First-principles data

When Mg2PbS3 in P-3m1 is calculated with HISS, the calculated band gap is 2.1 eV.